Simulation summary

ZrTi3C2S2 [P3m1, No. 156]
functional: DFT-r2SCAN
R(450 nm): 34 %
R(550 nm): 43 %
R(633 nm): 49 %
R(650 nm): 49 %